Task: estimate the GGA-PBEsol result for Zr3Cu4Si2 in P-62m.
Answer: near-Fermi-level density of states (DOS, window half-width ≈ 0.2 eV) 0.377 states/eV per atom

Task: estimate the GGA-PBEsol result for LaBiFe2O6 in R3.
Answer: near-Fermi-level density of states (DOS, window half-width ≈ 0.2 eV) 0.424 states/eV per atom, spin polarization around the Fermi energy -99.65 % and maximum spin magnetic moment on a single atom 3.251 Bohr magnetons

Task: estimate the vdW-DF-cx result for GeBiGaS4 in I-4m2 (remark: doubtful).
Answer: near-Fermi-level density of states (DOS, window half-width ≈ 0.2 eV) 0.093 states/eV per atom

Q: What does LDA (VWN) give for Sn3SSe2 in P-3m1 (on the lattice of Pb3SSe2)?
A: The near-Fermi-level density of states (DOS, window half-width ≈ 0.2 eV) is 0.405 states/eV per atom.

Q: What does r²SCAN give for Zr3CN2 in P-3m1?
A: The near-Fermi-level density of states (DOS, window half-width ≈ 0.2 eV) is 0.293 states/eV per atom.

Q: What does revPBE give for alpha-tantalum (+2.25% shear strain between [110] and [001])?
A: The near-Fermi-level density of states (DOS, window half-width ≈ 0.2 eV) is 1.375 states/eV per atom, the average Fermi velocity is 5.733 10⁵ m/s, the strain energy is 1.979 meV atom⁻¹ and the shear stress component is 1.679 GPa.

Task: estimate the AM05 result for ScGe in Cmcm.
Answer: near-Fermi-level density of states (DOS, window half-width ≈ 0.2 eV) 0.514 states/eV per atom and average Fermi velocity 4.448 10⁵ m/s

Q: What does WC give for B2 LaHg (+3% biaxial strain in the (001) plane)?
A: The near-Fermi-level density of states (DOS, window half-width ≈ 0.2 eV) is 1.394 states/eV per atom and the average Fermi velocity is 3.336 10⁵ m/s.

Q: What does GGA-PBE give for PtCuAl2 in Cm?
A: The near-Fermi-level density of states (DOS, window half-width ≈ 0.2 eV) is 0.263 states/eV per atom, the average Fermi velocity is 7.744 10⁵ m/s, the direction-averaged ω_p is 5.933 eV and the bulk resistivity × MFP, directional mean is 13.19 10⁻¹⁶ Ω m².

Q: What does RPBE give for HfNb3 in P2/m?
A: The near-Fermi-level density of states (DOS, window half-width ≈ 0.2 eV) is 1.403 states/eV per atom.

Q: What does PW91 give for TaNbCN in Pm (-1% biaxial strain in the (001) plane)?
A: The near-Fermi-level density of states (DOS, window half-width ≈ 0.2 eV) is 0.544 states/eV per atom, the strain energy is 5.011 meV atom⁻¹ and the average in-plane stress (tensile positive) is -7.270 GPa.

Task: estimate the GGA-PBE result for Cu2NF in P-4m2 (+2.4% uniaxial strain along [110]).
Answer: near-Fermi-level density of states (DOS, window half-width ≈ 0.2 eV) 0.339 states/eV per atom, average Fermi velocity 3.405 10⁵ m/s, strain energy 0.610 meV atom⁻¹ and uniaxial stress (tension positive) 0.739 GPa

Q: What does LAK give for Ca2P in R-3m (-0.5% biaxial strain in the (0001) plane)?
A: The near-Fermi-level density of states (DOS, window half-width ≈ 0.2 eV) is 0.444 states/eV per atom and the average Fermi velocity is 3.873 10⁵ m/s.

Task: estimate the PBE+D4 result for LiHgB2C2 in P-3m1 (at 2 GPa).
Answer: near-Fermi-level density of states (DOS, window half-width ≈ 0.2 eV) 0.236 states/eV per atom

Q: What does r²SCAN+rVV10 give for ordered InAs0.5Sb0.5 in R-3m?
A: The near-Fermi-level density of states (DOS, window half-width ≈ 0.2 eV) is 0.516 states/eV per atom and the average Fermi velocity is 7.781 10⁵ m/s.

Task: estimate the GGA-PBE result for ZrTaTi2Si4 in Pmm2 (at 9 GPa).
Answer: near-Fermi-level density of states (DOS, window half-width ≈ 0.2 eV) 0.504 states/eV per atom

Q: What does r²SCAN give for hexagonal molybdenum phosphide?
A: The near-Fermi-level density of states (DOS, window half-width ≈ 0.2 eV) is 0.360 states/eV per atom and the average Fermi velocity is 6.604 10⁵ m/s.

Q: What does MS2 give for orthorhombic nickel germanide in Pnma (+2% biaxial strain in the (001) plane)?
A: The near-Fermi-level density of states (DOS, window half-width ≈ 0.2 eV) is 0.266 states/eV per atom.

Q: What does DFT-LDA give for AgBSi in P63/mmc (at 7.5 GPa)?
A: The near-Fermi-level density of states (DOS, window half-width ≈ 0.2 eV) is 0.146 states/eV per atom.

Q: What does GGA-PBE give for SRO in I4/mcm (remark: doubtful)?
A: The near-Fermi-level density of states (DOS, window half-width ≈ 0.2 eV) is 0.453 states/eV per atom and the spin polarization around the Fermi energy is -31.84 %.

Q: What does revPBE give for PdPt3Ge2Si2 in Pm?
A: The near-Fermi-level density of states (DOS, window half-width ≈ 0.2 eV) is 0.263 states/eV per atom.

Q: What does DFT-LDA give for cubic Laves phase lanthanum dialuminide in Fd-3m (at 6 GPa)?
A: The near-Fermi-level density of states (DOS, window half-width ≈ 0.2 eV) is 0.600 states/eV per atom.

Task: estimate the GGA-PBEsol result for In2GaTe2Se in Immm (at 1 GPa).
Answer: near-Fermi-level density of states (DOS, window half-width ≈ 0.2 eV) 0.349 states/eV per atom

Task: estimate the GGA-PBE result for a sheet of ZrTiBi2Br2.
Answer: near-Fermi-level density of states (DOS, window half-width ≈ 0.2 eV) 0.645 states/eV per atom, spin polarization around the Fermi energy 3.16 % and maximum spin magnetic moment on a single atom 0.104 Bohr magnetons

Task: estimate the GGA-PBEsol result for PtNiGeSi in P21/m (+3% uniaxial strain along [100]).
Answer: near-Fermi-level density of states (DOS, window half-width ≈ 0.2 eV) 0.361 states/eV per atom

Q: What does DFT-LDA give for CuInO2 in P3m1 (-1.5% biaxial strain in the (0001) plane)?
A: The near-Fermi-level density of states (DOS, window half-width ≈ 0.2 eV) is 0.421 states/eV per atom, the average Fermi velocity is 1.950 10⁵ m/s, the strain energy is 3.652 meV atom⁻¹ and the average in-plane stress (tensile positive) is -2.947 GPa.

Q: What does GGA-PBEsol give for TiNbGe2Si2 in C2?
A: The near-Fermi-level density of states (DOS, window half-width ≈ 0.2 eV) is 0.293 states/eV per atom.

Q: What does r²SCAN give for RuCuCo in Imm2?
A: The near-Fermi-level density of states (DOS, window half-width ≈ 0.2 eV) is 0.886 states/eV per atom, the average Fermi velocity is 3.412 10⁵ m/s, the spin polarization around the Fermi energy is -2.00 % and the maximum spin magnetic moment on a single atom is 1.915 Bohr magnetons.

Q: What does WC+SOC give for niobium digermanide in I4/mmm (at 3 GPa)?
A: The near-Fermi-level density of states (DOS, window half-width ≈ 0.2 eV) is 0.308 states/eV per atom and the average Fermi velocity is 6.938 10⁵ m/s.

Task: estimate the DFT-LDA result for TaMoSSe3 in P3m1 (-1% biaxial strain in the (0001) plane).
Answer: near-Fermi-level density of states (DOS, window half-width ≈ 0.2 eV) 0.445 states/eV per atom

Task: estimate the RPBE result for vanadium pentasulfide in I4/mmm.
Answer: near-Fermi-level density of states (DOS, window half-width ≈ 0.2 eV) 0.645 states/eV per atom

Task: estimate the SCAN result for SnZnTe2 in I4/mcm.
Answer: near-Fermi-level density of states (DOS, window half-width ≈ 0.2 eV) 0.418 states/eV per atom